DFT results

| crystal | space group | system | theory | remark | result |
|---|---|---|---|---|---|
| Sr6Y2Al4O15 | C2 | (100)-oriented surface, top layer O, then O and Al, from the bulk band edges | hybrid DFT (HSE06) | - | electron affinity 1.46 eV |
| Mg2NbN3 | C2/c | Pr_Mg | hybrid DFT (HSE06) | further charges may be stable; 4f levels left out | transition level above valence band (+1/0) 2.07 eV; transition level below conduction band (+1/0) 0.23 eV |
| Cu2CdGeTe3S | Cm | Cu vacancy, in the growth that favours it most | r²SCAN+rVV10 with HSE06 band edges | - | formation energy with Fermi level at valence band top (charge 0) 0.35 eV; formation energy with Fermi level at valence band top (charge -1) 0.38 eV |
| Mn0.5Fe0.5SiO3 | P21/c | random alloy | r²SCAN+U | - | mean nearest neighbour distances (Mn–O) 2.16 Å; mean nearest neighbour distances (Fe–O) 2.12 Å |
| Ge5Si11 | Cm | (001)-oriented surface, top layer a half-occupied layer of Ge, then Ge and Ge, from the bulk band edges | DFT (r2SCAN) | - | electron affinity 3.87 eV |
| double perovskite Ca2CoWO6 | - | (001)-oriented surface, top layer a half-occupied layer of Ca2O2, then 2 O, from the bulk band edges | r²SCAN+U | - | electron affinity 1.09 eV |
| Ba2VS4 | P21/m | (001)-oriented surface, top layer Ba, then S | r²SCAN+rVV10 | - | tensile surface stress averaged over directions 0.6 N/m |
| Mg3ZnO4 | Cmmm | Al_Zn, at the chemical potential limit most favorable to the defect | r²SCAN with HSE06 band edges | - | formation energy with Fermi level at valence band top (charge +1) -2.84 eV; formation energy with Fermi level at valence band top (charge 0) 2.42 eV |